When YSc2InC (P4/mmm) is calculated with DFT (PBEsol) (remark: without LO-TO splitting), the highest phonon wavenumber at q = 0 (without LO–TO splitting) is 449 cm^-1.
When orthorhombic In3GaP2Sb2 (Amm2) is calculated with DFT (PBEsol) (remark: without LO-TO splitting), the highest phonon wavenumber at q = 0 (without LO–TO splitting) is 288 cm^-1.
When trigonal ZnCd5STe5 (P3m1) is calculated with Stillinger-Weber (force field) (remark: without LO-TO splitting), the highest phonon wavenumber at q = 0 (without LO–TO splitting) is 334 cm^-1.
When Ba2Mg2PBiO (Cm) is calculated with SevenNet-0 (machine-learned potential) (remark: without LO-TO splitting), the highest phonon wavenumber at q = 0 (without LO–TO splitting) is 554 cm^-1.
When monoclinic Ga3Al5N6Sb2 (Cm) is calculated with PET-OMAD-S (machine-learned potential) (remark: without LO-TO splitting), the highest phonon wavenumber at q = 0 (without LO–TO splitting) is 730 cm^-1.
When tetragonal Ti-Ag-Al compound Ti3Ag2Al (P4/mmm) is calculated with PET-OMat-S (machine-learned potential) (remark: without LO-TO splitting), the highest phonon wavenumber at q = 0 (without LO–TO splitting) is 318 cm^-1.
We ran PET-OMat-S (machine-learned potential) on monoclinic Ta2Mo4C3 (tantalum molybdenum carbide) (Cm) (remark: without LO-TO splitting) and found that its highest phonon wavenumber at q = 0 (without LO–TO splitting) is 667 cm^-1.
We ran PET-OMat-S (machine-learned potential) on monoclinic Pt-Rh-Ni-Al compound Pt4Rh2NiAl7 (C2/m) (remark: without LO-TO splitting) and found that its highest phonon wavenumber at q = 0 (without LO–TO splitting) is 343 cm^-1.